{"formula": "palladium tin telluride Pd6SnTe2", "sg": "P-62m", "case": "(10-10) slab, 19.3 Å thick film", "xc": "LDA", "remark": "doubtful: it includes the strain energy of another functional's geometry", "surface energy [J/m2]": 1.1}
{"formula": "strontium copper bismuth sulfide SrCuBiS3", "sg": "P21/m", "case": "(010) slab, 5.9 Å thick film", "xc": "vdW-DF2", "remark": "doubtful: it includes the strain energy of another functional's geometry", "surface energy [J/m2]": 0.7}
{"formula": "indium gallium aluminum arsenide InGa3Al2As6", "sg": "C2", "case": "(100) slab, 18.2 Å thick film", "xc": "LDA", "remark": "doubtful: it includes the strain energy of another functional's geometry", "surface energy [J/m2]": 0.8}
{"formula": "La-Au compound LaAu6", "sg": "C2/c", "case": "(100) slab, 7.7 Å thick film", "xc": "HSE06", "remark": "doubtful: it includes the strain energy of another functional's geometry", "surface energy [J/m2]": 0.9}
{"formula": "Y4SeS2", "sg": "R-3m", "case": "(11-20) slab, 5.8 Å thick film", "xc": "HSE06", "remark": "doubtful: it includes the strain energy of another functional's geometry", "surface energy [J/m2]": 1.0}
{"formula": "Co-Ni-Sn compound CoNiSn4", "sg": "R-3m", "case": "(11-20) slab, 4.3 Å thick film", "xc": "HSE06", "remark": "doubtful: it includes the strain energy of another functional's geometry", "surface energy [J/m2]": 0.9}
{"formula": "YIr4Ga6", "sg": "I-42m", "case": "(001) surface, 13.8 Å film", "xc": "HSE06", "remark": "doubtful: it includes the strain energy of another functional's geometry", "surface energy [J/m2]": 1.7}
{"formula": "TaRuRhGa", "sg": "I-4m2", "case": "(100) surface, 10.3 Å film", "xc": "r2SCAN+SOC", "surface energy [J/m2]": 2.6}
{"formula": "Fe-Pt compound Fe3Pt", "sg": "R-3m", "case": "(0001) slab, 3.4 Å thick film", "xc": "PBEsol", "surface energy [J/m2]": 2.4}
{"formula": "Sr-In compound SrIn5", "sg": "P6/mmm", "case": "(10-10) slab, 9.0 Å thick film", "xc": "r2SCAN", "surface energy [J/m2]": 0.6}
{"formula": "V-Mo-Cr compound V4Mo4Cr", "sg": "I4/mmm", "case": "(110) slab, 19.2 Å thick film", "xc": "r2SCAN", "surface energy [J/m2]": 2.8}
{"formula": "Dy-Au-Al compound DyAu2Al2", "sg": "P4/nmm", "case": "(100) slab, 4.3 Å thick film", "xc": "PBEsol+U", "remark": "doubtful: it includes the strain energy of another functional's geometry", "surface energy [J/m2]": 1.1}
{"formula": "calcium iridium oxide CaIr2O6", "sg": "P-31m", "case": "(11-20) slab, 10.5 Å thick film", "xc": "LDA", "remark": "doubtful: it includes the strain energy of another functional's geometry", "surface energy [J/m2]": 1.5}
{"formula": "La-Au compound La2Au", "sg": "Pnma", "case": "(001) slab, 18.8 Å thick film", "xc": "PBEsol", "surface energy [J/m2]": 0.9}
{"formula": "magnesium vanadium nitride MgVN2", "sg": "R-3m", "case": "(11-20) slab, 7.2 Å thick film", "xc": "r2SCAN", "surface energy [J/m2]": 2.2}
{"formula": "indium mercury telluride In4HgTe3", "sg": "P2/c", "case": "(110) slab, 11.1 Å thick film", "xc": "r2SCAN+D3(BJ)-ATM", "remark": "doubtful: it includes the strain energy of another functional's geometry", "surface energy [J/m2]": 0.4}
{"formula": "Pt-Ga-Al compound PtGaAl4", "sg": "I41/amd", "case": "(110) slab, 10.5 Å thick film", "xc": "HSE06", "remark": "doubtful: it includes the strain energy of another functional's geometry", "surface energy [J/m2]": 1.3}
{"formula": "Y-Co-Ga compound Y2Co2Ga", "sg": "Cmmm", "case": "(100) slab, 5.6 Å thick film", "xc": "HSE06", "remark": "doubtful: it includes the strain energy of another functional's geometry", "surface energy [J/m2]": 1.3}
{"formula": "gallium aluminum arsenide GaAl2As3", "sg": "Cmc21", "case": "(010) slab, 10.4 Å thick film", "xc": "LDA", "remark": "doubtful: it includes the strain energy of another functional's geometry", "surface energy [J/m2]": 0.8}
{"formula": "gold gallium selenide AuGaSe2", "sg": "P42/m", "case": "(101) slab, 8.8 Å thick film", "xc": "HSE06", "surface energy [J/m2]": 0.2}
{"formula": "Au-Ag compound AuAg3", "sg": "C2/m", "case": "(010) slab, 5.7 Å thick film", "xc": "PET-OMat-S (machine-learned potential)", "surface energy [J/m2]": 0.9}
{"formula": "ordered ScTe0.5Se0.5", "sg": "R-3m", "case": "(11-20) slab, 13.8 Å thick film", "xc": "GAM", "remark": "doubtful: it includes the strain energy of another functional's geometry", "surface energy [J/m2]": 0.6}
{"formula": "MoRhCo2", "sg": "P3m1", "case": "(11-20) surface, 8.0 Å film", "xc": "SOGGA", "remark": "doubtful: it includes the strain energy of another functional's geometry", "surface energy [J/m2]": 2.8}
{"formula": "zirconium titanium tantalum nitride Zr3Ti2TaN6", "sg": "C2/m", "case": "(010) slab, 4.7 Å thick film", "xc": "HSE06", "remark": "doubtful: it includes the strain energy of another functional's geometry", "surface energy [J/m2]": 2.7}
{"formula": "Ta-W compound TaW", "sg": "P-1", "case": "(001) slab, 9.1 Å thick film", "xc": "EAM (force field)", "surface energy [J/m2]": 2.1}
{"formula": "Pb3ZnSTe3", "sg": "Amm2", "case": "(010) surface, 11.8 Å film", "xc": "PBEsol", "surface energy [J/m2]": 0.3}
{"formula": "Ag2SrGeS4", "sg": "I222", "case": "(001) slab, 7.6 Å thick film", "xc": "r2SCAN+SOC", "remark": "doubtful: it includes the strain energy of another functional's geometry", "surface energy [J/m2]": 0.4}
{"formula": "PdAuAgCu", "sg": "P4mm", "case": "(110) surface, 4.0 Å film", "xc": "PBEsol", "surface energy [J/m2]": 1.5}
{"formula": "calcium arsenide CaAs2", "sg": "Pnma", "case": "(001) slab, 10.4 Å thick film", "xc": "PBEsol", "surface energy [J/m2]": 0.7}
{"formula": "FeSeS", "sg": "P213", "case": "(001) surface, 11.0 Å film", "xc": "PBEsol", "surface energy [J/m2]": 1.2}
{"formula": "Mg-Y-Bi compound Mg3Y4Bi", "sg": "R-3m", "case": "(11-20) slab, 10.6 Å thick film", "xc": "PET-OMAD-S (machine-learned potential)", "surface energy [J/m2]": 0.8}
{"formula": "Co-Pt-Ni compound Co4Pt4Ni", "sg": "I4/mmm", "case": "(110) slab, 11.2 Å thick film", "xc": "vdW-DF-C09", "remark": "doubtful: it includes the strain energy of another functional's geometry", "surface energy [J/m2]": 3.1}